First-principles data

DFT (LDA) gives sphalerite-type Al0.75Sc0.25N with Zn and Ti occupying 8.33% and 8.33% of the cation sublattice, respectively (stress-free, one quasi-random Al28Sc12Ti4Zn4N48 cell) (remark: not checked against measurements) a total energy relative to the wurtzite structure of 92.0 meV per formula unit.
DFT-PBEsol gives rs-AlN doped with 18.8 cat.% Be and compensated by V_N on 6.25% of the N sites (stress-free, one quasi-random Al39Be9N45 cell) (remark: the same calculation in r2SCAN+rVV10 missed its lab check) a total energy relative to the wurtzite structure of 219.5 meV per formula unit.